Simulation summary

carborundum (SiC) [P6_3mc], interstitial B atom at the Si-type core of the Frank partial of vacancy character, 4H, 1/4[0001] Burgers vector, ⟨11-20⟩ line, (0001) fault, lowest core configuration found, one defect per 12.3 Å of dislocation line by r2SCAN meta-GGA → dNN(B), bulk, q = +1 1.74 Å, Löwdin charge of B in the bulk, charge state +1 -0.25 e